Computed values

| Compound | Symmetry | Case | Theory | Remark | Nearest-neighbor Er-O distance (charge state +4) [Å] | Er off-site displacement, q = +4 [Å] | Nearest-neighbor Er-O distance (charge state +3) [Å] | Er off-site displacement, q = +3 [Å] | Nearest-neighbor Er-O distance (charge state +2) [Å] | Er off-site displacement, q = +2 [Å] |
|---|---|---|---|---|---|---|---|---|---|---|
| rhombohedral lithium niobate | R3c | Er_{Nb} | HSE06 | this charge state isn't settled | 2.06 | 0.36 | 2.09 | 0.33 | 2.09 | 0.26 |